Crystal  Space group  Method  Result  experiment
K2CoPdF6  P4/mbm  r²SCAN+U  ρ 4.16 g/cm3; formation energy ΔEcp relative to the most competing phases 3 meV/atom  -
Mn6Ru2Cu  I4/mmm  r2SCAN  ρ 8.07 g/cm3; cohesive energy of the solid 4.10 eV atom⁻¹; total density of states (TDOS) at EF 0.69 per eV per atom  -
Ni2BaF6  Fm-3m, No. 225  r2SCAN  ρ 4.84 g/cm3; cohesive energy of the solid 4.74 eV atom⁻¹  -
FeMnSiO4  Imma, No. 74  r²SCAN+U  ρ 4.70 g/cm3  FeMnSiO4 (olivine, Pnma): density 4.249 g/cm³ (298 K, X-ray diffraction)
Al6Cd2Se2S9  P1, No. 1  r2SCAN  ρ 3.15 g/cm3; formation energy ΔEcp relative to the most competing phases 13 meV/atom; cohesive energy of the solid 4.05 eV atom⁻¹  -
Ni2CuCl7  P-3, No. 147  r2SCAN  ρ 3.09 g/cm3; formation energy ΔEcp relative to the most competing phases 79 meV/atom; cohesive energy of the solid 3.03 eV atom⁻¹  -
NaYPO4F  C2/m, No. 12  r2SCAN  ρ 3.90 g/cm3; formation energy ΔEcp relative to the most competing phases 2 meV/atom; cohesive energy of the solid 5.81 eV atom⁻¹  -
LuB2C2  P4/mbm, No. 127  r2SCAN  ρ 7.57 g/cm3; formation energy ΔEcp relative to the most competing phases 19 meV/atom; cohesive energy of the solid 6.87 eV atom⁻¹; total density of states (TDOS) at EF 0.15 per eV per atom  -
Fe2PO4F3  C2, No. 5  PBE  ρ 2.04 g/cm3; formation energy ΔEcp relative to the most competing phases 71 meV/atom; cohesive energy of the solid 4.83 eV atom⁻¹  -
PbIF (lead fluoroiodide)  P4/nmm, No. 129  PBE  ρ 6.39 g/cm3; formation energy ΔEcp relative to the most competing phases 18 meV/atom; cohesive energy of the solid 3.31 eV atom⁻¹  -
FeBaH8  P-4, No. 81  r2SCAN  ρ 3.64 g/cm3; formation energy ΔEcp relative to the most competing phases 111 meV/atom; cohesive energy of the solid 2.67 eV atom⁻¹  -
ZnGdCsTe3  Cmcm, No. 63  r2SCAN  ρ 5.46 g/cm3; formation energy ΔEcp relative to the most competing phases -21 meV/atom; cohesive energy of the solid 3.47 eV atom⁻¹  density 5.679 g/cm³ (orthorhombic, 153 K, calculated from X-ray cell)
Ba2CuSbO6  Fm-3m  r2SCAN  ρ 7.01 g/cm3; cohesive energy of the solid 4.76 eV atom⁻¹  -
Zr2IBr3  Pm  r²SCAN+rVV10  ρ 5.73 g/cm3; formation energy ΔEcp relative to the most competing phases 20 meV/atom; cohesive energy of the solid 4.35 eV atom⁻¹  -
Fe3La4O12  C2, No. 5  r²SCAN+U  ρ 5.79 g/cm3  -
MgSO4 (magnesium sulfate)  Cmcm, No. 63  r2SCAN  ρ 3.02 g/cm3; formation energy ΔEcp relative to the most competing phases -79 meV/atom; cohesive energy of the solid 4.79 eV atom⁻¹  density 2.93 g/cm³; MgSO4 (phase not stated): cohesive energy 2708.1 kJ/mol (298.15 K, atomisation enthalpy at 298 K)